DFT results

Ru6Ga5Al (space group Cmmm, no. 65), 99Ru Mössbauer parameters
functional: r²SCAN
mean isomer shift δ with respect to metallic ruthenium: -0.55 mm/s